First-principles data

4H-SiC (P63mc), C on Si's site next to Ti on Si's site, 4H polytype, charge -1, spin 1/2, on the quasi-cubic site of Si and the quasi-cubic site of Si, about C1 symmetry, nucleus: Ti with 4 C at 2.05 to 2.10 Å, part of the defect and with the most spin; DD-PBE0 on HSE06 geometries; spin density integrated over the atom's Voronoi cell: 0.710 electrons
monoclinic hafnium oxide (#14), titanium–silicon defect pair (Ti_Hf–Si_Hf), charge +1, spin 1/2, about C1 symmetry, nucleus: Ti with 6 O at 1.81 to 2.28 Å, part of the defect, 3.16 Å from the atom with the most spin; DD-PBE0 on HSE06 geometries (remark: a lower, rearranged state exists); spin density integrated over the atom's Voronoi cell: 0.000 electrons